Σ51 (551)[1-10] symmetric tilt grain boundary in fluorite NiSi2 / LAK + Landauer transport (remark: the same calculation in r2SCAN missed its lab check on pure metals' clean boundaries) / RA product 2.12 fΩ m² / mean electron reflection probability 52.8 % / area-normalised Landauer conductance, G/A 0.2494 ×10¹⁵ S/m²
Σ37 (743)[-111] symmetric tilt grain boundary in CsCl-type RhAl / LAK + Landauer transport (remark: the same calculation in r2SCAN missed its lab check on pure metals' clean boundaries; may depend on the cell's size) / RA product 3.00 fΩ m² / mean electron reflection probability 55.3 % / area-normalised Landauer conductance, G/A 0.1842 ×10¹⁵ S/m²
Σ3 (111)[1-10] symmetric tilt grain boundary in bcc Mo / PBEsol + Landauer transport (remark: the same calculation in r2SCAN missed its lab check) / RA product 0.770 fΩ m² / mean electron reflection probability 49.0 % / area-normalised Landauer conductance, G/A 0.6368 ×10¹⁵ S/m²
(118)/[1-10] STGB in C11b WSi2 / PBEsol + Landauer transport (remark: the same calculation in r2SCAN missed its lab check on pure metals' clean boundaries; sensitive to the cell, as the crystal has few channels) / RA product 9.64 fΩ m² / mean electron reflection probability 61.4 % / area-normalised Landauer conductance, G/A 0.06368 ×10¹⁵ S/m²
(334)/[1-10] STGB in C11b MoSi2 / PBEsol + Landauer transport (remark: the same calculation in r2SCAN missed its lab check on pure metals' clean boundaries; sensitive to the cell, as the crystal has few channels) / RA product 17.5 fΩ m² / mean electron reflection probability 70.6 % / area-normalised Landauer conductance, G/A 0.04040 ×10¹⁵ S/m²
the Σ3 (111)[1-10] symmetric tilt grain boundary in rock-salt HfN / LAK + Landauer transport (remark: the same calculation in r2SCAN missed its lab check on pure metals' clean boundaries) / RA product 0.819 fΩ m² / mean electron reflection probability 49.1 % / area-normalised Landauer conductance, G/A 0.5999 ×10¹⁵ S/m²
the (11-20) twin boundary in WC-type TaN / LAK + Landauer transport (remark: the same calculation in r2SCAN missed its lab check on pure metals' clean boundaries; sensitive to the cell, as the crystal has few channels) / RA product 312 fΩ m² / mean electron reflection probability 90.0 % / area-normalised Landauer conductance, G/A 0.002882 ×10¹⁵ S/m²
Ru substituting for Al at the asymmetric 52.2° grain boundary (3 -4 0)/(2 -11 10) (Σ75) in CsCl-type RuAl, lowest arrangement found, 5.99 antisite atoms per nm² / PBEsol + Landauer transport (remark: the same calculation in r2SCAN missed its lab check on pure metals' clean boundaries; without spin, though a magnetic state lies lower) / RA product 1.63 fΩ m² / average electron reflection coefficient, incident from the (3 -4 0) grain 68.9 % / average electron reflection coefficient, incident from the (2 -11 10) grain 69.0 % / area-normalised Landauer conductance, G/A 0.4234 ×10¹⁵ S/m²
L12 Al3Sc(111) / one sheet of graphene / L12 Al3Sc(111) junction, listed from the bottom up, matched at 3:16:3 surface cells, strained by up to 0.9%, each crystal's close-packed rows turned from the last one's by 30° then 30°, the two leads aligned, taking the sheet's zigzag rows / PBEsol + Landauer transport (remark: the same calculation in r2SCAN missed its lab check on sharp joins of pure metals; an idealized interface) / RA product 22.5 fΩ m² / mean electron reflection probability 92.6 % / area-normalised Landauer conductance, G/A 0.04106 ×10¹⁵ S/m²
C54 TiSi2(001) / 7 atomic planes of N-terminated rock-salt TaN(111) / C54 TiSi2(001) junction, layers given bottom to top with 3, 7 and 3 surface cells, strained no more than 0.4%, close-packed directions each rotated from the preceding crystal's by 18° then 18°, cell chosen with a < b < c / LAK + Landauer transport (remark: the same calculation in r2SCAN missed its lab check on sharp joins of pure metals; an idealized interface) / RA product 3.82 fΩ m² / mean electron reflection probability 67.5 % / area-normalised Landauer conductance, G/A 0.1768 ×10¹⁵ S/m²
the bcc W(110) / 7 B atoms per nm² / bcc W(110) junction, listed from the bottom up, close-packed rows parallel / LAK + Landauer transport (remark: the same calculation in r2SCAN missed its lab check on sharp joins of pure metals; an idealized interface) / RA product 0.511 fΩ m² / mean electron reflection probability 26.3 % / area-normalised Landauer conductance, G/A 0.5155 ×10¹⁵ S/m²
fcc-Cu(111)/B20-PtAl(001) interface, stack given from the bottom upwards, 17:4 matched surface cells, coherency strain up to 1.9%, azimuthal misorientation 6° between successive crystals' close-packed rows / LAK + Landauer transport (remark: the same calculation in r2SCAN missed its lab check on sharp joins of pure metals; an idealized interface; sensitive to the cell, as the crystal has few channels) / RA product 7.16 fΩ m² / average reflection probability R for electrons incident from the lower Cu side 91.2 % / mean electron reflection probability for incidence from the upper PtAl 49.9 % / area-normalised Landauer conductance, G/A 0.09852 ×10¹⁵ S/m²
asymmetric 35.4° grain boundary (1 -4 1)/(-11 -4 5) (Σ27) in L12 Al3Sc / r2SCAN + Landauer transport (remark: this method missed its lab check on pure metals' clean boundaries) / RA product 1.77 fΩ m² / average electron reflection coefficient, incident from the (1 -4 1) grain 50.8 % / average electron reflection coefficient, incident from the (-11 -4 5) grain 49.7 % / area-normalised Landauer conductance, G/A 0.2842 ×10¹⁵ S/m²
the Σ31 (651)[-111] symmetric tilt grain boundary in rock-salt TiN / PBEsol + Landauer transport (remark: the same calculation in r2SCAN missed its lab check on pure metals' clean boundaries) / RA product 0.681 fΩ m² / mean electron reflection probability 46.3 % / area-normalised Landauer conductance, G/A 0.6789 ×10¹⁵ S/m²
C54 TiSi2(001)/TiSi2(001) interface with 15.3 O atoms/nm², layers listed bottom to top, close-packed rows aligned, a < b < c setting / PBEsol + Landauer transport (remark: the same calculation in r2SCAN missed its lab check on sharp joins of pure metals; an idealized interface; a lower structure may exist) / RA product 8.76 fΩ m² / mean electron reflection probability 82.5 % / area-normalised Landauer conductance, G/A 0.09422 ×10¹⁵ S/m²
Σ33 (441)[1-10] symmetric tilt grain boundary in fcc Rh / LAK + Landauer transport (remark: the same calculation in r2SCAN missed its lab check; a lower structure may exist; may depend on the cell's size) / RA product 0.386 fΩ m² / mean electron reflection probability 47.3 % / area-normalised Landauer conductance, G/A 1.225 ×10¹⁵ S/m²